First-principles data

DD-PBE0 run on NaCdF3 (R3c) finished: theoretical smallest direct gap = 8.327 eV, median energy of the optical transitions = 18.10 eV
r²SCAN run on Zr3GaC (Cmcm) finished: energy of formation = -0.82 eV/atom
TPSS run on Ta (Im-3m) (remark: doubtful: it includes the strain energy of another functional's geometry) finished: energy relative to the Pm-3n structure = -29.64 meV/atom
r²SCAN run on Pd2Ge (P63/mmc) finished: density of states within about 0.2 eV of the Fermi level = 0.486 states/eV per atom
BEEF-vdW run on InB4N2Sb3 (R3m) finished: density of states within about 0.2 eV of the Fermi level = 0.170 states/eV per atom
GGA-PBEsol run on intermetallic HfNb2Cu (#123) finished: volume = 17.0 Å³/atom
r2SCAN+rVV10 run on copper molybdenum selenide Cu2MoSe4 (#39) finished: density = 5.784 g/cm³, mean distance to the nearest neighbour = 2.358 Å, lattice constant a = 7.744 Å, lattice constant b = 7.163 Å, lattice constant c = 11.16 Å
DFT-LDA run on In3GaSe4 (R3m), -1% biaxial strain in the (0001) plane finished: theoretical band gap = 0.61 eV
EAM (force field) run on AuCu5 (P-62m) finished: bulk modulus = 111 GPa
r²SCAN run on intermetallic HgIrLi2 (#139) finished: energy of formation = -0.13 eV/atom
DFT-LDA run on AtI7Pb4 (#8) finished: mean electron mass = 0.26 m_e
r²SCAN run on intermetallic Mn3Co5 (#25) (remark: doubtful: it includes the strain energy of another functional's geometry) finished: energy of formation = 0.37 eV/atom